formula, space group, case, functional, remark, result
Hf3TiBi4, Pmmn, -, OFR2, -, density of states N(E) averaged over approximately EF ± 0.4 eV 0.798 states/eV per atom
(11-20)-oriented FeCo2 surface, No. 164, d_slab = 7.9 Å, HSE, doubtful: it includes the strain energy of another functional's geometry, specific surface energy 2.28 J/m²